DFT-PBEsol gives GaNaO6Zr2 [P4/mmm] a formation energy per atom of -2.24 eV/atom.
PET-OMat-S (machine-learned potential) gives CCr2NNb2 [P4mm] a formation energy per atom of -0.49 eV/atom.
PBE+D3(BJ) gives SiO2 [P6322] (remark: doubtful: it includes the strain energy of another functional's geometry) a formation energy per atom of -2.81 eV/atom. Experimentally, SiO2 (α-quartz) has a formation enthalpy of -910.7 kJ/mol (298 K, assessed for consistency with phase equilibria).
DFT (r2SCAN) predicts that B2NP [P-6m2] (remark: doubtful: it includes the strain energy of another functional's geometry) has a formation energy per atom of 0.08 eV/atom.
PET-OMAD-S (machine-learned potential) predicts that Bi4Se3Te3 [Pm] has a formation energy per atom of -0.26 eV/atom.
DFT-PBE predicts that TiTaCu2 [Pmm2] has a formation energy per atom of 0.17 eV/atom.
DFT-PBEsol gives F10HfSr3 [Pmmm] (remark: doubtful: it includes the strain energy of another functional's geometry) a formation energy per atom of -3.82 eV/atom.
DFT-PBE predicts that IrNiRu [I4mm] (remark: doubtful: it includes the strain energy of another functional's geometry) has a formation energy per atom of 0.07 eV/atom.